formula & symmetry & case & functional & remark & result \\
\hline
substitutional P on the Al sublattice at the Σ3 (112)/[1$\bar{1}$0] STGB in L1_2 Al$_{3}$Sc & - & one solute atom per 1.64 nm² & GGA-PBEsol & not checked against measurements; the cut leaves faces that lie above the crystal's plain ones & Rice-Wang change in the work of separation per solute atom (negative if embrittling) (solute left where the cleavage finds it) -0.42 eV \\
Ge_Sn point defect in unsupported puckered 2D SnS & - & - & rev-vdW-DF2 & a lower bound, as the guest's own compounds aren't counted; not checked against measurements & formation energy when neutral (Sn-rich, with Ge from diamond-structure Ge) 0.40 eV; formation energy when neutral (S-rich, with Ge from diamond-structure Ge) -0.44 eV \\
extra Ru atom in organosilicate glass (SiCOH) with one methyl group to three Si & - & charge +2, mean over cells' lowest sites & r2SCAN meta-GGA & the glass is a bond-switching model & Bader charge of Ru 1.24 e; net spin moment 1.3 μB \\
wurtzite-structure AlN with an overall cation-site Sc fraction of 33.3% and the dopants placed only in every other basal plane & - & stress-free, Al32Sc16N48 cell & r²SCAN+rVV10 & - & static permittivity perpendicular to c (at fixed strain) 9.61; static permittivity along c (at fixed strain) 11.42 \\
OH-terminated α-cristobalite SiO$_{2}$(101) with 4.9 single Si-OH groups per nm² & - & band of the symmetric N-C stretch of CH3 bonded to N (mixed with the rock of CH3 bonded to N; one mode per cell) at the reacting site after the step O-H* + SiMe2(NMe2)2 → O-SiMe2(NMe2)* + HNMe2, 1.6 nm² cell & GGA-PBEsol & not checked against measurements; the product may have lower forms; rough, from few k-points & infrared intensity (per cell, summed over both in-plane directions) 45 km/mol \\
clean (001)-oriented C54 TiSi$_{2}$ surface & - & surface Ti atom (bonded to 7 Si, and to Cl of the adsorbate; level with the adsorbate-free surface's top heavy atom) beside adsorbed atomic Cl, coverage 0.64 per nm² & RPBE ΔSCF on r²SCAN+rVV10 geometries & its lab check passed, but had no case like this; the thin slab distorts; the surface is metastable, as it has a lower form; includes a rearrangement of the slab; a bond of the surface opens & core-level Ti 2p3/2 binding-energy shift (relative to the substrate's own line) 0.56 eV \\
Al(CH3CH(CH3)O)(N(CH3)2) adsorbed on Al-terminated Al3Ti(110) & - & - & rev-vdW-DF2 & this method missed its lab check & formation energy (against Al(s), CH4(g), H2O(g), NH3(g) and H2(g)) 0.87 eV \\
β-Si$_{3}$N$_{4}$ (0001) with surface densities of 6.0 nm⁻² for NH$_{2}$ and 6.0 nm⁻² for NH & - & C atom (in C10H14IrO4; bonded to 3 H and C; one of 4 alike) of the adsorbed product of the step N-H* + Ir(acac)3 → N-Ir(acac)2* + Hacac, coverage 0.67 per nm² & r²SCAN on r²SCAN+rVV10 geometries & the product may have lower forms & Bader charge of C (ground state) 0.04 e; Bader charge of C (with the core hole, counting its charge) -1.10 e; adsorbate's gain of Bader electrons with the core hole (which overstates the charge transfer) 0.18; range of the initial-state C 1s shifts over the like atoms (highest less lowest) 0.30 eV \\
O interstitial near the amorphous SiO$_{2}$/amorphous InGaZnO$_{4}$ interface & - & 6.2 Å into the amorphous InGaZnO4 from interface 2, bonded to 1 In + 1 O + 1 Zn at charge +2, bonded to 2 Ga + 1 In + 1 Zn at charge -2 & HSE06 hybrid DFT & one site in one model; the glass itself may hold the carrier; includes a wider rearrangement of the stack; the defect moves or rebonds away from this site; not converged with the cell's size; its depth differs with its charge; this method missed its lab check & transition level above valence band of amorphous InGaZnO4 (0/-2) 1.94 eV; transition level below conduction band of amorphous InGaZnO4 (0/-2) 0.68 eV; transition level above valence band of amorphous SiO2 (0/-2) 3.12 eV; transition level below conduction band of amorphous SiO2 (0/-2) 4.35 eV \\
HBr on anatase TiO$_{2}$(101) fluorinated to 5.2 nm⁻² terminal F plus 5.2 nm⁻² bridging F & - & coverage 0.86 per nm², intact & HSE06-D3//r²SCAN+rVV10 & not checked against measurements & adsorption energy (negative if bound) -0.26 eV \\
HfO$_{2}$ & Pca2$_{1}$, no. 29 & C replacing O adjacent to the O vacancy, charge -1, spin 1/2, on the O site with 3 Hf at a mean 2.10 Å and the O site with 4 Hf at a mean 2.18 Å, about C1 symmetry, nucleus: O with 3 Hf at 2.05 to 2.17 Å, 3.74 Å from the atom with the most spin & r²SCAN on HSE06 geometries & this charge is never the stable one; the electron may be partly the host's own; in a test radical the isotropic part was over 25% off the all-electron value & isotropic ¹⁷O hyperfine coupling a -10.5 MHz; axial ¹⁷O hyperfine coupling b (A∥ = a + 2b) -2.92 MHz \\
Mo(110), with half a layer of O in threefold hollows (2×1) & - & one impact of a neutral 25 eV Ar atom, incident along the normal, on a line that passes 0.72 Å from O 1.1 Å above the top and 0.97 Å from Mo 0.1 Å below the top, slab at 0 K & r²SCAN molecular dynamics & not checked against measurements; one trajectory, not a mean & kinetic energy of the reflected Ar 4.54 eV; share of its energy that the reflected Ar keeps 18.2 %; exit angle of the reflected Ar (from the normal) 31 degrees; scattering angle of the reflected Ar (from its incident direction) 149 degrees \\